Mg replacing In near the interface of an amorphous HfO₂ layer on amorphous In₂O₃, 3.0 Å into the a-In₂O₃ from interface 1 by hybrid DFT (HSE06) (remark: one site in one model; a metastable level; the glass itself may hold the carrier; includes a wider rearrangement of the stack; this method missed its lab check) => thermodynamic transition level ε(+1/0) relative to the valence band maximum of amorphous In₂O₃ 1.96 eV